Nb2RhAl3 [P63/mmc] was studied in PET-OMat-S (machine-learned potential), where its G_Hill equals 95.35 GPa, its polycrystalline Young's modulus (Hill) equals 236.7 GPa, its C11 equals 270.9 GPa, its C12 equals 74.83 GPa, its C13 equals 103.5 GPa and its C33 equals 266.8 GPa.
Fr3CsH4O4 [P1, triclinic] was studied in PBEsol, where its G_Hill equals 10.97 GPa, its polycrystalline Young's modulus (Hill) equals 28.40 GPa, its frequency of the highest optical mode at Γ in the computed cell equals 3333 cm^-1, its alloy formation enthalpy from the Cmc21 parent compounds FrHO and CsHO equals 0.924 meV/atom, its ν (Hill average) equals 0.295 and its longitudinal wave velocity of the polycrystalline aggregate equals 2.402 km/s.
Within PET-OMAD-S+D3(BJ) (machine-learned potential), AlB2P2As [I-4m2, tetragonal] is found to have a G_Hill of 72.05 GPa, a polycrystalline Young's modulus (Hill) of 181.5 GPa, a C11 of 226.7 GPa, a C12 of 48.40 GPa, a C13 of 87.25 GPa and a C33 of 240.6 GPa.
Within PET-OMat-S (machine-learned potential), Ti6In2N [P-3m1, trigonal] (remark: doubtful: the cell is unstable against strain in DFT) is found to have a G_Hill of 57.83 GPa, a polycrystalline Young's modulus (Hill) of 148.6 GPa, a C11 of 188.4 GPa, a C12 of 75.83 GPa, a C13 of 71.12 GPa and a C33 of 228.2 GPa.